Formula & Symmetry & Functional & Remark & Result & experimental value \\
\hline
Na$_2$BrCl & Cmmm & DFT-HSE06 & - & calculated direct gap E$_g$,dir 5.619 eV & - \\
silicon carbide & P$\bar{4}$m2 & DFT-HSE06 & doubtful: it includes the strain energy of another functional's geometry & enthalpy of formation 0.62 eV per atom & SiC (phase not stated): formation enthalpy -65.3 kJ/mol (298 K, marked uncertain) \\